DFT results

AcNa2SbTe4 in P2/m by r2SCAN → unit-cell parameter a 7.978 Å, lattice parameter b 4.605 Å, unit cell dimension c 7.995 Å
Li2CrF6 in P42/mnm, Pd substituting for Li, 1 in 8 by r2SCAN → unit-cell parameter a 4.611 Å, unit cell dimension c 8.960 Å, average of the 6 shortest interatomic distances from the doping site 2.110 Å, relative change in mean atomic volume 3.928 %
(100)-oriented Ag2CuSnTe4 surface in I-42m, t_film = 15.3 Å by r2SCAN → E_surf 0.46 J/m2
(100)-oriented PtTa5 surface in C2/m, t_film = 4.8 Å by HISS (remark: doubtful: it includes the strain energy of another functional's geometry) → E_surf 3.77 J/m2
Al9CaSr4 in R-3m by v2-sregTM → N(E) within ~0.4 eV of EF 0.438 states/eV per atom
Al4PAsSb2 in R3m, Ge substituting for Al (next to 1 As and 3 P), 1 in 16 by PBEsol (remark: doubtful: the moment doesn't fit the electron count, so bands are partly filled on this k-mesh) → net μ_spin per cell 0.556 Bohr magnetons, highest spin magnetic moment among all atomic sites 0.089 Bohr magnetons
Ba2GaSn6 in Fm-3m, Si-for-Ga substitution (SiGa), 1 out of 4 by r2SCAN+SOC → N(E) within ~0.4 eV of EF 0.478 states/eV per atom
GeIrMn2Sc3Sn2 in Pm by PET-OMat-S (machine-learned potential) → Hill-averaged shear modulus GH 44.65 GPa, E_VRH 113.8 GPa, maximum zone-centre vibrational frequency of the computational cell 244.0 cm⁻¹, energy of mixing ΔE_mix (reference states: Sc3Mn2IrGe3 and Sc3Mn2IrSn3, both in space group Amm2) 15.21 meV atom⁻¹, ν (Hill average) 0.274, polycrystalline longitudinal elastic wave velocity vl 4.429 km s⁻¹